porous carbon-doped oxide (SiCOH) with a methyl-to-silicon ratio of 2:3 (Si₂₇C₁₈O₄₅H₅₄ supercell), reaction Si-CH3 + H2O → Si-OH + CH4 of one molecule with one Si-CH3 bond, cleavage product of one typical scissile bond (1.84 Å), from attack at Si bearing 3 O and 1 C, leaving-group C attached to 3 H and 1 Si at 111°, 111° and 111° to the original bond by r²SCAN+rVV10 (remark: the glass is a bond-switching model) -> interatomic distance from the attacked Si center to the O of the reacting molecule 1.62 Å